{"formula": "transition state of the gas-phase oxidative addition CuCp + CH3OH → CuH(CH3O)Cp", "case": "singlet-state reaction", "xc": "ωB97X-D3(BJ)", "d(O–H) of the breaking bond [Å]": 1.74, "Mayer bond index of the breaking O···H bond": 0.14, "r_Cu–O (forming bond) [Å]": 1.82, "Mayer bond order (MBO) of the Cu–O bond being formed": 0.83, "r_Cu–H (forming bond) [Å]": 1.43, "Mayer bond order (MBO) of the Cu–H bond being formed": 0.67}
{"formula": "gas-phase reaction between Nb(CH3)3Cl2 and OH yielding Nb(CH2)(CH3)2Cl2 and H2O by abstraction", "xc": "ωB97X-D3(BJ)", "r_O–H (new bond in product 2) [Å]": 0.96, "Mayer bond order (MBO) of the newly formed O–H bond in the second product": 1.00, "net charge on O in the second product from Hirshfeld population analysis [e]": -0.33}